First-principles data

hydroxylated α-cristobalite SiO2(101) (single silanols, 4.9 OH/nm²), C atom (in C9H17N2Zr; bonded to 3 H and N; one of 4 alike) of the adsorbed product of the step O-H* + ZrCp(NMe2)3 → O-Zr(C5H5)(NMe2)2* + HNMe2, adsorbate coverage of 0.61 per nm² by r2SCAN ΔSCF on r2SCAN+rVV10 geometries (remark: not checked against measurements; the product may have lower forms) -> core-level C 1s binding-energy shift (relative to C bonded to 3 H and N in gaseous ZrCp(NMe2)3) 0.38 eV
clean Ru(0001), C atom (in CH3; bonded to 3 H, and to 3 Ru of the surface) of reacted AlMe2(OiPr) (split into C4H10AlO (on Ru) and CH3 (on Ru)), adsorbate coverage of 0.99 per nm² by r2SCAN ΔSCF on r2SCAN+rVV10 geometries (remark: not checked against measurements; other products may be lower) -> core-level C 1s binding-energy shift (relative to C bonded to 3 H and Al in gaseous AlMe2(OiPr), after adding the adsorbate-free surface's work function) -0.38 eV
hydroxylated (-111) surface of monoclinic HfO2 with 2.3 terminal and 2.3 bridging OH groups per nm², C atom (in C9H23HfN3; bonded to 2 H, N and C; one of 2 alike) of the adsorbed product of the step O-Hf(NEtMe)3* + O → O-Hf(NEtMe)2(NMeCHMe)* + OH (earlier: Hf(NEtMe)4 binds at O-H and loses NEtMe as HNEtMe), adsorbate coverage of 0.76 per nm² by r2SCAN ΔSCF on r2SCAN+rVV10 geometries (remark: not checked against measurements; the product may have lower forms) -> core-level C 1s binding-energy shift (relative to C bonded to 2 H, N and C in gaseous Hf(NEtMe)4) -0.45 eV, initial-state part of the C 1s shift (relative to C bonded to 2 H, N and C in gaseous Hf(NEtMe)4) 0.64 eV, final-state (screening) part of the C 1s shift (relative to C bonded to 2 H, N and C in gaseous Hf(NEtMe)4) -1.09 eV
clean amorphous Al2O3, C atom (in C2H5Zn; bonded to 2 H, C and Zn) of reacted ZnEt2 (split into C2H5Zn (on O) and C2H5 (on Al)), adsorbate coverage of 0.90 per nm² by r2SCAN ΔSCF on r2SCAN+rVV10 geometries (remark: not checked against measurements; one small patch, and a learned potential made the glass; other products may be lower) -> core-level C 1s binding-energy shift (relative to C bonded to 2 H, C and Zn in gaseous ZnEt2) -0.13 eV, initial-state part of the C 1s shift (relative to C bonded to 2 H, C and Zn in gaseous ZnEt2) 0.68 eV, final-state (screening) part of the C 1s shift (relative to C bonded to 2 H, C and Zn in gaseous ZnEt2) -0.81 eV